Computed values

When K₃Ag₂CeCl₉ (P3̄m1) is calculated with r²SCAN+rVV10, the mean atoms-in-molecules (AIM) basin volume for K is 24.5 Å³, the mean atoms-in-molecules (AIM) basin volume for Ag is 17.5 Å³, the mean atoms-in-molecules (AIM) basin volume for Ce is 17.7 Å³ and the mean atoms-in-molecules (AIM) basin volume for Cl is 33.5 Å³.
We ran r²SCAN on K₂ThF₆ (P6̄2m) and found that its dE_g/dP is 51.2 meV/GPa, its theoretical band gap volume deformation potential is -2.50 eV, its theoretical direct-gap volume deformation potential aV is -2.21 eV and its bulk modulus B is 48.8 GPa.
We ran r²SCAN on Ti₃AlC₄ (Pm3̄m) and found that its lightness (L*) is 74, its a* is 3, its CIE 1976 b* coordinate is 0.00 and its CIELAB chroma C* is 3.
When BaLaNi₂Ge₄ (Amm2) is calculated with r²SCAN, the average Bader charge of Ba is 1.19 e, the average Bader charge of La is 1.53 e, the average Bader charge of Ni is -0.39 e and the average Bader charge of Ge is -0.49 e.